Computed values

Within OFR2, the (11-20) surface plane of BaNiO3 (space group No. 186) (11.2 Å thick film) is found to have a calculated min. direct gap of 0.880 eV.

A thin film exposing the (100) face of Ba$_{2}$CdB$_{2}$O$_{6}$ (thickness of about 8 Å, with substitution of the outermost Ba by Ca) was studied in GGA-PBEsol, where its calculated min. direct gap equals 2.484 eV.

Within r²SCAN, the (11$\bar{2}$0) face of Ga$_{4}$BP$_{5}$ (space group R3m, rhombohedral) (slab thickness = 5.6 Å) is found to have a calculated min. direct gap of 0.481 eV.

Within HISS, the (001) face of KAuI$_{4}$ (space group P2$_{1}$/c, monoclinic) (slab thickness = 20.3 Å) is found to have a calculated min. direct gap of 1.551 eV.